Computed values

Task: estimate the RPBE on r2SCAN geometries result for Os in solid solution in zirconium in P63/mmc (remark: the same calculation in r2SCAN missed its lab check on differences between solutes).
Answer: equilibrium vacancy-mechanism diffusion activation energy Q, measured from its lowest-energy site 2.78 eV

Q: What does DFT-r2SCAN give for Li in solid solution in aluminum in Fm-3m (remark: this method missed its lab check on differences between solutes)?
A: The equilibrium vacancy-mechanism diffusion activation energy Q, measured from its lowest-energy site is 1.53 eV.

Q: What does RPBE on r2SCAN geometries give for La in solid solution in copper in Fm-3m (remark: the same calculation in r2SCAN missed its lab check on differences between solutes)?
A: The equilibrium vacancy-mechanism diffusion activation energy Q, measured from its lowest-energy site is 0.93 eV.

Q: What does RPBE on r2SCAN geometries give for Ag in solid solution in gold in Fm-3m (remark: the same calculation in r2SCAN missed its lab check on differences between solutes)?
A: The equilibrium vacancy-mechanism diffusion activation energy Q, measured from its lowest-energy site is 0.79 eV.